Calculated properties

At the MACE-MPA-0 (machine-learned potential) level, the (0 1 0) face of cesium beryllium bromide CsBeBr3 in Cmc21 (7.1-Å-thick slab) shows a surface energy of 0.1 J/m2.
At the r2SCAN level, Sr substituting for Na in Cs2NaCoF6 in R-3m (1 in 4) shows a net spin moment of the cell of 15 μB and a largest spin moment on one atom of 3.188 μB.
At the PET-OMAD-S (machine-learned potential) level, P substituting for Ge in SiGe in Pnnm (1 in 16) shows a substitution energy of 0.2 eV.
At the PBEsol level, the (100) surface of TiNiGeSi in Pmn21 (5.8 Å film) shows a theoretical band gap of 0.0 eV.
According to PBEsol, Mg3Sc4Cu in P4/mmm has a theoretical band gap of 0.0 eV.
According to vdW-DF3-opt2, the (0 0 1) face of V3Mo intermetallic in Cmcm (6.4-Å-thick slab) has a work function of 5.0 eV.
At the r2SCAN+D3(BJ)-ATM level, neutral antisite Sc on the Ag sublattice (next to 5 Ag, 3 Sc and 2 Y) in YScAg4 intermetallic in Cmmm (36-site supercell) shows a density of states within about 0.4 eV of the Fermi level of 0.494 states/eV per atom.
According to HSE06, substitutional Sc on the Y site (next to 2 Ir and 4 Te) in yttrium iridium telluride Y4IrTe3 in Cmmm (1 out of 16) has a substitution energy of 0.5 eV.
According to PBEsol, the (1 0 1) face of hafnium tin antimonide Hf5SnSb2 in I4/mcm (7.5-Å-thick slab) has a density of states within about 0.2 eV of the Fermi level of 1.014 states/eV per atom.
At the WC level, a neutral H vacancy in LiF2H in P63/mmc (32-atom cell) shows a theoretical widest gap near the Fermi level of 6.398 eV and a theoretical gap between filled and empty levels of 1.459 eV.
According to optB88-vdW, the (100) surface of V5Ru2 in C2/m (9.3 Å film) (remark: doubtful: it includes the strain energy of another functional's geometry) has a surface energy of 3.3 J/m2.
At the r2SCAN level, neutral antisite Na on the Pb sublattice (site 1 of 2) in potassium sodium lead bromide KNaPb2Br6 in R3 (30-site supercell) (remark: doubtful: the moment doesn't fit the electron count, so bands are partly filled on this k-mesh) shows a net spin moment of the cell of 0.570 μB and a largest spin moment on one atom of 0.041 μB.
At the r2SCAN+D3(BJ) level, a two-dimensional structure of antimony phosphide in R3m (2 monolayers) shows a cleavage energy of 0.7 J/m2.
According to HSE06, the (0 1 0) face of barium lanthanum copper sulfide BaLaCuS3 in P21/m (8.1-Å-thick slab) has an ionization potential of 4.9 eV.
According to r2SCAN, the (0 0 1) face of V2Pt intermetallic in Fmmm (17.6-Å-thick slab) has a mean distance to the nearest neighbour of 2.653 Å, a distance between the film's outermost nuclei of 15.77 Å and a shortest distance between two atoms of 2.653 Å.
At the PET-OMat-S (machine-learned potential) level, substitutional Ir on the Cd site in greenockite (cadmium sulfide) (1 out of 18) shows a substitution energy of 3.5 eV.